an independent-particle absorption spectrum (r2SCAN+rVV10, shifted to HSE06's gap) predicts that LaTeF (P63/mmc) has a birefringence at 589 nm of 0.302, a 589 nm refractive index of 2.92 and a calculated absorption onset relative to the band gap of 0.08 eV.